First-principles data

Calculations on orthorhombic Ga1 Sn3 Ti12 [Pmmm, no. 47] with r²SCAN yield a volume per atom of 18 Å³/atom.
Calculations on monoclinic Ca1 Cd1 Pb2 Te4 [P2/m, no. 10] with r2SCAN+rVV10 yield a volume per atom of 32 Å³/atom.
Calculations on FeTiIrO6 [P-31c] with r2SCAN+U yield a volume per atom of 10 Å³/atom.
With r²SCAN, we obtain for hexagonal Hf1 In1 Pt1 [P6̄2m, no. 189] a volume per atom of 19 Å³/atom.
With r²SCAN, we obtain for Zr2CoRu [P4/mmm] a volume per atom of 17 Å³/atom.
With r²SCAN, we obtain for YAuSnS3 [Pnma] a volume per atom of 24 Å³/atom.
With r2SCAN+U, we obtain for monoclinic Cl6 Cs2 Np1 Rb1 [P2₁/c, no. 14] a volume per atom of 38 Å³/atom.
Calculations on RbErBeSe3 [Cmcm] with r2SCAN+rVV10 yield a volume per atom of 26 Å³/atom.
Calculations on BaAuGa11 [C2/m] with r²SCAN yield a volume per atom of 20 Å³/atom.
With r2SCAN+rVV10, we obtain for triclinic Co1 F2 S6 [P1̄, no. 2] a volume per atom of 18 Å³/atom.
With r²SCAN, we obtain for rhombohedral F4 Se1 Y2 [R3̄m, no. 166] a volume per atom of 14 Å³/atom.
Calculations on rhombohedral Br6 Er1 In2 Tl1 [R3, no. 146] with r2SCAN+rVV10 yield a volume per atom of 35 Å³/atom.